1. gas-phase reaction ZnMe(OMe) → Zn(OMe) + Me: PBE0-D3(BJ) Zn-C distance to the leaving ligand in the reactant 1.904 Å, total Wiberg-Mayer bond order to the leaving ligand 0.68, relaxed force constant of the bond that breaks 245 N/m, Bader charge on the leaving ligand in the reactant -0.33 e, electronic dissociation energy to unrelaxed fragments 354 kJ/mol
2. the gas-phase reaction Zn(acac)2(CO) → Zn(acac)2 + CO, acac: acetylacetonato: PBE0-D3(BJ) (remark: a ligand is only loosely held) Zn-C distance to the leaving ligand in the reactant 3.399 Å, total Wiberg-Mayer bond order to the leaving ligand 0.00, Bader charge on the leaving ligand in the reactant 0.00 e, electronic dissociation energy to unrelaxed fragments 11 kJ/mol